| Formula | Space group | System | Functional | Remark | Result |
|---|---|---|---|---|---|
| Y-Rh-Pd-In compound YRhPdIn | F-43m, no. 216 | Ir_Rh defect, 1 in 8 | HSE06 hybrid DFT | - | substitutional energy 0.48 eV |
| manganese iron silicide Mn2FeSi | I4/mmm, no. 139 | Mn_Fe^0 defect, 32-atom cell, from the pure elements | PET-OMat-S (machine-learned potential) | - | formation enthalpy -0.02 eV |
| ordered Mg0.4Cd0.6Te(100) | I-4m2, no. 119 | 9.2 Å film | HSE06 hybrid DFT | - | valence band maximum below the vacuum level 6.01 eV |
| ordered ScOCl0.5Br0.5 | Pmm2, no. 25 | - | N12 | - | mean clamped-ion dielectric constant 3.735; zero-frequency electronic refractive index (directional average) 1.933 |
| Sc-Pd-Sn compound ScPd6Sn2 | P-62m, no. 189 | (10-10)-oriented surface, 19.4 Å film | GGA-PBEsol | - | surface energy 1.33 J m⁻² |
| La-Au-Al-Ga compound La3Au3AlGa5 | Cm, no. 8 | - | PET-OMat-S (machine-learned potential) | - | heat of formation -0.65 eV per atom |
| Pt-Ag-Zn compound Pt4AgZn5 | P4/mmm, no. 123 | - | PET-OMAD-S (machine-learned potential) | - | bulk modulus B0 160 GPa |
| Y-Ni-Zn compound Y2NiZn | P4/mmm, no. 123 | (110)-oriented surface, 7.2 Å film | DFT-LDA | doubtful: it includes the strain energy of another functional's geometry | surface energy 1.30 J m⁻² |
| RbK2Br3 | P-3m1 | - | EV93 | - | orientationally averaged effective hole mass (harmonic average) 1.646 m0 |
| barium lanthanum tantalum oxide Ba2LaTaO6 | R-3, no. 148 | P_O defect, 1 in 18 | r2SCAN meta-GGA | - | net spin magnetic moment per cell 1 Bohr magnetons; maximum local spin moment 0.523 Bohr magnetons |
| Mg-Y-Cu compound MgY2Cu2 | P4/mbm, no. 127 | Mg_Y^0 defect, 30-atom cell, from the pure elements | r2SCAN+D3(BJ)-ATM | - | formation enthalpy 0.67 eV |
| potassium molybdenum arsenide K2Mo3As3 | P-6m2, no. 187 | As_Mo^0 defect (site 1 of 2), 32-atom cell | r2SCAN meta-GGA | - | avg. 1NN radial relaxation around the defect (+ outward, − inward) 0.102 Å; maximum atomic displacement in the host lattice 0.276 Å |